First-principles data

GGA-PBEsol run on Ag2SnS2Te in #36 finished: ΔEf = -0.17 eV atom⁻¹
OFR2 run on IrPt2Cu in Pmmm finished: ΔEf = 0.01 eV atom⁻¹
HSE run on Au3PSe4 in #121 finished: ΔEf = 0.03 eV atom⁻¹
SevenNet-0 (machine-learned potential) run on PtSe in #160 finished: ΔEf = -0.23 eV atom⁻¹